{"formula": "Rh monomer on monolayer MoS2", "xc": "DFT (PBEsol)", "remark": "the same calculation in r2SCAN+rVV10 missed its lab check on metal adatoms", "adatom adsorption energy E_ads (gas-phase atom as zero, negative if bound) [eV]": -3.848}
{"formula": "single Ta atom adsorbed on the bare (001) surface of W2N in the tetragonal β-Mo2N structure", "xc": "RPBE", "remark": "the same calculation in r2SCAN+rVV10 missed its lab check on metal adatoms; the adatom is metastable, as it's lower once it enters or rearranges the surface; the surface is metastable, as it has a lower form", "adatom adsorption energy E_ads (gas-phase atom as zero, negative if bound) [eV]": -5.786}
{"formula": "single Co adatom on the Ta(110) surface alloy with 25 at.% In in the outermost layer", "xc": "r2SCAN+rVV10", "remark": "this method missed its lab check on metal adatoms; functionals disagree on its spin; the added element's arrangement is assumed", "adatom adsorption energy E_ads (gas-phase atom as zero, negative if bound) [eV]": -4.258}
{"formula": "a single Ru adatom on Cu(111) with Sb in a quarter of its top layer", "xc": "RPBE", "remark": "the same calculation in r2SCAN+rVV10 missed its lab check on metal adatoms; the adatom is metastable, as it's lower once it enters or rearranges the surface; the added element's arrangement is assumed", "adatom adsorption energy E_ads (gas-phase atom as zero, negative if bound) [eV]": -3.065}
{"formula": "single Zn adatom on Si(111), with one CH3 on each top Si atom", "xc": "r2SCAN+rVV10", "remark": "this method missed its lab check on metal adatoms", "adatom adsorption energy E_ads (gas-phase atom as zero, negative if bound) [eV]": -0.109}
{"formula": "a single Ru adatom on Mo(110) under 3% of biaxial tension", "xc": "RPBE", "remark": "the same calculation in r2SCAN+rVV10 missed its lab check on metal adatoms", "adatom adsorption energy E_ads (gas-phase atom as zero, negative if bound) [eV]": -5.816}
{"formula": "N/TiN(100) (single adatom, bare surface)", "xc": "RPBE", "remark": "not checked against measurements", "adatom adsorption energy E_ads (gas-phase atom as zero, negative if bound) [eV]": -3.671}
{"formula": "single ruthenium adatom supported on monolayer SnS2 in the 1T phase", "xc": "HSE06+D3(BJ)//r2SCAN+rVV10", "remark": "the same calculation in r2SCAN+rVV10 missed its lab check on metal adatoms; functionals disagree on its spin", "adatom adsorption energy E_ads (gas-phase atom as zero, negative if bound) [eV]": -4.525}
{"formula": "a single Rh adatom on Rh(111) with a quarter monolayer of O", "xc": "DFT (PBEsol)", "remark": "the same calculation in r2SCAN+rVV10 missed its lab check on metal adatoms; the added element's arrangement is assumed", "adatom adsorption energy E_ads (gas-phase atom as zero, negative if bound) [eV]": -4.890}
{"formula": "a single Os adatom on Os(0001)", "xc": "r2SCAN+rVV10", "remark": "this method missed its lab check on metal adatoms", "adatom adsorption energy E_ads (gas-phase atom as zero, negative if bound) [eV]": -6.763}
{"formula": "a single Mn adatom on bare GaN(10-10)", "xc": "r2SCAN+rVV10", "remark": "this method missed its lab check on metal adatoms", "adatom adsorption energy E_ads (gas-phase atom as zero, negative if bound) [eV]": -2.509}
{"formula": "single Cu adatom on the Co(0001) surface alloy with 25 at.% Cr in the outermost layer", "xc": "RPBE", "remark": "the same calculation in r2SCAN+rVV10 missed its lab check on metal adatoms; the added element's arrangement is assumed", "adatom adsorption energy E_ads (gas-phase atom as zero, negative if bound) [eV]": -2.719}
{"formula": "a single Cl adatom on Ag(111)", "xc": "r2SCAN+rVV10", "remark": "not checked against measurements", "adatom adsorption energy E_ads (gas-phase atom as zero, negative if bound) [eV]": -3.285}
{"formula": "a single Au adatom on Au(111) under 3% of biaxial compression", "xc": "r2SCAN+rVV10", "remark": "this method missed its lab check on metal adatoms", "adatom adsorption energy E_ads (gas-phase atom as zero, negative if bound) [eV]": -2.855}
{"formula": "W/MgO(100) (single adatom, bare surface)", "xc": "r2SCAN+rVV10", "remark": "this method missed its lab check on metal adatoms", "adatom adsorption energy E_ads (gas-phase atom as zero, negative if bound) [eV]": -1.375}
{"formula": "single W adatom on the W_0.75Ge_0.25 surface alloy on W(110) (alloyed in the top layer only)", "xc": "DFT (PBEsol)", "remark": "the same calculation in r2SCAN+rVV10 missed its lab check on metal adatoms; the added element's arrangement is assumed", "adatom adsorption energy E_ads (gas-phase atom as zero, negative if bound) [eV]": -6.741}
{"formula": "a single Ir adatom on one layer of pseudomorphic Rh on Ir(111)", "xc": "RPBE", "remark": "the same calculation in r2SCAN+rVV10 missed its lab check on metal adatoms; the added element's arrangement is assumed", "adatom adsorption energy E_ads (gas-phase atom as zero, negative if bound) [eV]": -4.384}
{"formula": "Cu/InAs(110) (single adatom, bare surface)", "xc": "HSE06+D3(BJ)//r2SCAN+rVV10", "remark": "the same calculation in r2SCAN+rVV10 missed its lab check on metal adatoms; the adatom is metastable, as it's lower once it enters or rearranges the surface", "adatom adsorption energy E_ads (gas-phase atom as zero, negative if bound) [eV]": -2.102}
{"formula": "single Ru adatom on the Ru_0.75Cu_0.25 surface alloy on Ru(0001) (alloyed in the top layer only)", "xc": "r2SCAN+rVV10", "remark": "this method missed its lab check on metal adatoms; the slab's magnetism may be an artefact; the added element's arrangement is assumed", "adatom adsorption energy E_ads (gas-phase atom as zero, negative if bound) [eV]": -5.540}
{"formula": "single W adatom on diamond(111), with one H on each top C atom", "xc": "rev-vdW-DF2", "remark": "the same calculation in r2SCAN+rVV10 missed its lab check on metal adatoms; a lower site between the capping atoms may have been missed", "adatom adsorption energy E_ads (gas-phase atom as zero, negative if bound) [eV]": -0.403}
{"formula": "single molybdenum atom on the (0001) face of zinc", "xc": "DFT (PBEsol)", "remark": "the same calculation in r2SCAN+rVV10 missed its lab check on metal adatoms; functionals disagree on its spin", "adatom adsorption energy E_ads (gas-phase atom as zero, negative if bound) [eV]": -2.995}
{"formula": "a single Ru adatom on Re(0001)", "xc": "DFT (PBEsol)", "remark": "the same calculation in r2SCAN+rVV10 missed its lab check on metal adatoms", "adatom adsorption energy E_ads (gas-phase atom as zero, negative if bound) [eV]": -6.589}
{"formula": "single nitrogen atom on the (0001) face of titanium", "xc": "RPBE", "remark": "not checked against measurements", "adatom adsorption energy E_ads (gas-phase atom as zero, negative if bound) [eV]": -7.647}
{"formula": "a single H adatom on monolayer WSe2", "xc": "rev-vdW-DF2", "remark": "not checked against measurements", "adatom adsorption energy E_ads (gas-phase atom as zero, negative if bound) [eV]": -1.030}
{"formula": "a single F adatom on Pd(111)", "xc": "RPBE", "remark": "not checked against measurements; the slab's magnetism may be an artefact", "adatom adsorption energy E_ads (gas-phase atom as zero, negative if bound) [eV]": -2.960}